DFT results

When the reactant complex of the gas-phase abstraction Ir(MeCp)(cod) + OH → Ir(cyclo[C(CH2)CHCHCHCH])(cod) + H2O (doublet; cod: 1,5-cyclooctadiene) is calculated with PBE0-D3(BJ)//ωB97X-D3(BJ) (remark: not checked against measurements), the enthalpy relative to the separated reactants at 298 K is -60.5 kJ/mol.

We ran scalar-relativistic LDA on a free pair of neutral mercury atoms (lowest electronic state found, relative to the separate atoms) (remark: not checked against measurements) and found that its interaction potential at an internuclear distance of 1.6 Å is 31.89 eV, its interaction potential at an internuclear distance of 1.8 Å is 13.38 eV, its interaction potential at an internuclear distance of 2 Å is 5.381 eV, its interaction potential at an internuclear distance of 2.2 Å is 1.978 eV, its interaction potential at an internuclear distance of 2.4 Å is 0.570 eV and its interaction potential at an internuclear distance of 2.6 Å is 0.017 eV.

When hydroxylated bixbyite In₂O₃ (111) slab, 3.4 bridging OH per nm², 0.6 OH per nm² replaced by Cl (1.78 nm² cell) is calculated with r²SCAN+rVV10, the E_HOMO of the slab's top half (vs. vacuum level) is -6.12 eV and the LUMO level of the upper half of the slab relative to vacuum is -4.33 eV.

When the gas-phase reaction GaH2Me → GaH + CH4 is calculated with r²SCAN-D4//PBE0-D3(BJ) (remark: not checked against measurements), the ΔH(298 K) of reaction is 60.1 kJ/mol.

When 1T-cobalt ditelluride (r2SCAN structure) is calculated with LAK + Boltzmann transport with a constant mean free path (remark: the same calculation in r2SCAN missed its lab check; without dispersion, so weakly bound layers or chains may lie too far apart; so anisotropic that a polycrystal's value can lie far from the mean), the ordinary low-field Hall coefficient RH for B ∥ a at 295 K (negative for electrons) is 2.76 ×10⁻¹⁰ m³/C, the low-field ordinary Hall coefficient RH at 295 K for B ∥ c is 4.20 ×10⁻¹⁰ m³/C and the directional mean of the ordinary Hall coefficient for ωcτ ≪ 1 at 295 K (RH < 0 for electrons) is 3.24 ×10⁻¹⁰ m³/C.

We ran B3LYP-D4/C-PCM on the aqueous cleavage of the Y-O bond of Y(OH)2(H2O)-OSi(OH)3 (a cluster model of a silicate of Y) by HF with H3O⁺ (3 further explicit waters, etchant at 1 mol/L, its parts already together, a path on which the metal first binds the new group) (remark: this method missed its lab check; the metal has fewer neighbors than in many solids, so may react far more easily than its film; the metal may hold too few waters; ωB97M-V's barriers on metals are below measured ones; forms with a further bridge, which can be much lower, were left out) and found that its free-energy increase ΔG at 25 °C between the two states identified by ωB97M-V as setting the barrier is 32.8 kJ/mol.

We ran DFT (r2SCAN) on a free-standing 0.61 nm diameter [110] nanowire of Al3Ti [I4/mmm] (D022 structure, 10 atoms per repeat, as Al7Ti3) (remark: magnetic here, unlike the bulk, perhaps spuriously) and found that its electronic density of states at the Fermi energy, N(EF) is 0.381 states/(eV atom).

When La-doped wurtzite GaN with La on 33.3% of cation sites ((0001) film at +2% biaxial strain, one quasi-random Ga32La16N48 cell, single domain) is calculated with DFT (r2SCAN) (remark: not checked against measurements), the elastic tensor component C11 is 165 GPa, the elastic tensor component C12 is 91 GPa, the elastic tensor component C13 is 87 GPa, the elastic tensor component C33 is 185 GPa and the elastic tensor component C44 is 43 GPa.

We ran DFT (PBEsol) on Sc-substituted polar orthorhombic Hf₀.₅Zr₀.₅O₂ with Sc on 6.25% of cation sites, having compensating vacancies on 1.56% and uncompensated vacancies on 1.56% of its O sites (stress-free, one quasi-random Hf15Zr15Sc2O62 cell, uniform polarization reversal with the polar and spacer layers swapping roles) (remark: the same calculation in r2SCAN+rVV10 missed its lab check; real films switch at far lower fields) and found that its forward intrinsic coercive field (maximum-slope estimate from the switching path) is 11.1 MV/cm and its homogeneous-switching coercive field from the path's steepest slope, backward is 8.5 MV/cm.

When the reaction O-Hf(NEtMe)3* + HCOOH → O-Hf(NEtMe)2(O2CH)* + HNEtMe (co-reactant's ligand exchange; following O-H* + Hf(NEtMe)4 → O-Hf(NEtMe)3* + HNEtMe; the grafted Hf is bonded to one O and one OH of the surface) on low-cristobalite SiO₂(101) with 4.9 single silanol groups per square nanometre (1.63 nm² cell) is calculated with r²SCAN+rVV10 (remark: the saddle may be that of another motion), the zero-point energy correction to the activation energy from the adsorbed state is -0.04 eV and the ZPE(TS) − ZPE(separated reactants) is 0.03 eV.

We ran DFT (r2SCAN) on the 104° asymmetric (2 -3 5)/(-1 0 -1) grain boundary in NiSi (structure type MnP) decorated with O interstitials (site ranked 80 of 156 from the most stable by a learned potential, 0.79 solute atoms per nm²) (remark: not checked against measurements; may depend on the cell's size) and found that its segregation energy ΔE_seg from the energetically preferred site in bulk NiSi (negative = attractive) is -0.35 eV.

We ran CCSD(T)//ωB97X-D3(BJ) on the gas-phase ion-pair dissociation e⁻ + IrOCl → IrO⁺ + Cl⁻ + e⁻ (remark: not checked against measurements; some of this molecule's thresholds have a large triples correction; spin-contaminated) and found that its thermochemical threshold at 0 K is 10.06 eV.

When the reaction [C5H7O2]* + Hf(MeCp)2Me(OMe) → Me* + [C5H7O2]Hf(MeCp)2(OMe)* (Hf(MeCp)2Me(OMe) = methoxo(methyl)bis(methylcyclopentadienyl)hafnium) at a full inhibitor layer of acetylacetone (enol) (bound by Hacac + OH* → C5H7O2* + H2O; 3.3 per nm²), less one molecule per cell, on amorphous HfO₂ surface with an OH density of 6.7 nm⁻² (1.19 nm² cell) is calculated with HSE06-D3(BJ)//r²SCAN+rVV10 (remark: not checked against measurements; one patch of a glass that a learned potential made), the transition-state energy relative to the separated reactants is 1.49 eV and the activation barrier relative to the adsorbed state is 2.42 eV.

We ran DFT (r2SCAN) on an O atom (bonded to 1 In and 2 Ga at 1.83 to 2.02 Å) in In-Ga-Zn oxide (amorphous, 1:4:1 metal atomic ratio) (defect-free, quenched sample 1) (remark: such values missed their lab check; a learned potential made the glass) and found that its C_Q (e²qQ/h) of ¹⁷O is 5.10 MHz and its electric field gradient asymmetry parameter is 0.59.

When the N_O defect in amorphous InGaZnO₄ (at an O site originally bonded to Ga at 1.90 Å, Zn at 2.13 Å, In at 2.18 Å, In at 2.25 Å) is calculated with hybrid DFT (HSE06) (remark: a learned potential made the glass; not checked against measurements, and a related check on crystals missed; a single hole may be bound too weakly; one site in one model), the effective U parameter (correlation energy) is -0.05 eV.

We ran r²SCAN+rVV10 on acetylacetone (enol) adsorbed on 4H-SiC(0001), with one H on each top Si atom (coverage 1.02 per nm², intact) and found that its Q_Bader(adsorbate), net is -0.02 e and its vacuum level shift upon adsorption is -0.20 eV.

We ran B2GP-PLYP-D3(BJ)//ωB97X-D3(BJ) on gas-phase dissociative attachment (e + Ir(PF₃)₄ → PF₃⁻ + Ir(PF₃)₃) (remark: not checked against measurements) and found that its thermochemical threshold at 0 K is 2.23 eV.

We ran r²SCAN+rVV10 on SiH₃(NiPr₂) adsorbed on hydroxylated rutile SnO₂(110), with 4.7 terminal OH and 4.7 bridging OH per nm² (coverage 0.78 per nm², intact) (remark: at best metastable, as a reacted form is lower in r2SCAN+rVV10) and found that its minimum H-bond length, surface O-H···N (H···acceptor distance) is 2.09 Å, its largest Δr(Si–N) upon adsorption is 0.021 Å, its largest Δr(C–N) upon adsorption is 0.015 Å and its largest Δr(Si–H) upon adsorption is -0.011 Å.

We ran DFT (r2SCAN) on hcp Ru (20-21)[1-210] symmetric tilt grain boundary containing P (substituting on the most open Ru site, one solute atom per 0.72 nm²) (remark: this method missed its lab check) and found that its ΔE_seg (bulk Ru substitutional reference, negative = exothermic segregation) is -0.40 eV.

When the reaction Ni(iPr-amd)2* → Ni(iPr-amd)* + iPr-amd* on Si-terminated NiSi2(111) (iPr-amd: N,N'-diisopropylacetamidinate) is calculated with RPBE//rev-vdW-DF2 (remark: the path may rise further; only an estimate, as no saddle converged), the forward activation barrier from the adsorbed reactant is 1.27 eV and the transition-state energy relative to the gas-phase reactant is 1.17 eV.

We ran HSE06+rVV10 on r²SCAN+rVV10 geometries on free-standing monolayer 1H-MoS₂ with a 21.8°, S-S-bonded 5-7 tilt boundary and one adsorbed Zr atom (where it lands, in a periodic sheet of 120 atoms) (remark: the cell has a second, opposite boundary) and found that its highest occupied level relative to vacuum on the atom side is -5.42 eV and its E_LUMO − E_vac (atom side) is -4.81 eV.

When gaseous InClI (name: chloroiodoindium) is calculated with ωB97X-D3(BJ), the zero-point energy is 0.039 eV.

When H₂O₂ adsorbed on AlN(0001) with NH₂ on 3/4 of the top Al atoms and NH₃ on the remaining 1/4 (coverage 1.00 per nm², intact) is calculated with ωB97M-V//r²SCAN+rVV10 (remark: not checked against measurements; the slab has an unscreened polarization field), the adsorption energy, defined as E(adsorbate/surface) − E(surface) − E(free adsorbate) is -0.47 eV.

When dangling bond on a silicon atom with two Si and one O nearest neighbors, in the vicinity of the Al₂O₃/Si(001) interface (0.6 Å into the Si from interface 1, the upper (001) face of Si against Al2O3, total charge 0, reaction: Si-H → H in one of that atom's back bonds) is calculated with RPBE (remark: one path at one site in one model; the same calculation in HSE06 missed its lab check), the Ea,fwd is 1.87 eV, the Ea,rev is 0.03 eV and the reaction energy ΔEr (EFS − EIS) is 1.84 eV.